Calculated properties

r2SCAN gives dissolved Cr in AuAl2 (Fm-3m) (rich limits set by the pure elements or spontaneous vacancies, ignoring other compounds) (remark: this method missed its lab check) an Au-rich equilibrium activation enthalpy of diffusion via V_Al, with its most stable site as the zero of energy of 2.25 eV and an Al-rich equilibrium activation enthalpy of diffusion via V_Al, with its most stable site as the zero of energy of 2.97 eV.
PBEsol on r2SCAN geometries predicts that silicon impurity atoms dissolved in ScAl (No. 221) (rich limits set by the pure elements or spontaneous vacancies, ignoring other compounds) (remark: the same calculation in r2SCAN missed its lab check; this route is in doubt) has a Sc-rich equilibrium activation enthalpy of diffusion via V_Al, with its most stable site as the zero of energy of 2.95 eV and an Al-rich equilibrium activation enthalpy of diffusion via V_Al, with its most stable site as the zero of energy of 3.88 eV.
r2SCAN predicts that rhodium impurity atoms dissolved in platinum dialuminide (PtAl2) (No. 225) (rich limits set by the pure elements or spontaneous vacancies, ignoring other compounds) (remark: this method missed its lab check) has a Pt-rich equilibrium activation enthalpy of diffusion via V_Al, with its most stable site as the zero of energy of 2.25 eV and an Al-rich equilibrium activation enthalpy of diffusion via V_Al, with its most stable site as the zero of energy of 7.11 eV.
PBEsol on r2SCAN geometries gives platinum impurity atoms dissolved in niobium trialuminide (NbAl3) (No. 139) (rich limits set by the pure elements or spontaneous vacancies, ignoring other compounds) (remark: the same calculation in r2SCAN missed its lab check) a Nb-rich equilibrium activation enthalpy of diffusion via V_Al, with its most stable site as the zero of energy of 4.11 eV and an Al-rich equilibrium activation enthalpy of diffusion via V_Al, with its most stable site as the zero of energy of 5.36 eV.